1. WVO4 (Cmmm): PET-OMat-S (machine-learned potential) (remark: doubtful: it relaxed to a cell whose proportions differ from the given one's by over 8%; without LO-TO splitting) highest-frequency Γ mode without LO–TO splitting 821 cm⁻¹
2. LiMg6FeO8 (P4/mmm): PBE+U atomic volume 9.4 A^3/atom
3. In₃PAs₂ (I4̄m2): MACE-MPA-0 (machine-learned potential) bulk elastic modulus 58 GPa
4. ZnPdSr₂O₄ (P4/mmm): SevenNet-0 (machine-learned potential) atomic volume 17.9 A^3/atom
5. Co₃Ti₃Ge₂Si (P6̄): RPBE heat of formation -0.62 eV per atom
6. LaGe₂NbO₆ (Amm2): DFT (PBE) ρ_calc 4.490 g/cm3, average distance from each atom to its closest neighbor 1.936 Å, cell parameter a 7.966 Å, b-axis length 6.771 Å, lattice parameter c 6.488 Å, mean distance d_avg of the 3 nearest atoms from the Ge site 1.998 Å
7. In₂Te₃ (Cc), on the lattice of Ga2Te3: mBJ calculated minimum vertical band gap 0.710 eV; vs measured: unstrained In2Te3 (F-43m): smallest direct gap 1.14 eV (298 K)
8. Cu₂CaSrSe₄ (P4/mmm): DFT (PBE) atomic volume 24.4 A^3/atom
9. NiMnTe₂ (R3̄m): DFT (PBE) (remark: doubtful) calculated energy gap 0.00 eV
10. Al₂CuNi (P4/mmm), on the lattice of RuCuAl2: DFT (PBEsol) (remark: doubtful: differences from other cells or methods may come from unequal k-meshes, smearings or other settings; without LO-TO splitting) highest-frequency Γ mode without LO–TO splitting 316 cm⁻¹
11. ZnCdO₂ (P3m1), +3% biaxial strain in the (0001) plane: r2SCAN meta-GGA atomic volume 14.4 A^3/atom
12. GeSi₂ (P3m1), -1.6% biaxial strain in the (11-20) plane: PET-OMAD-S (machine-learned potential) atomic volume 20.4 A^3/atom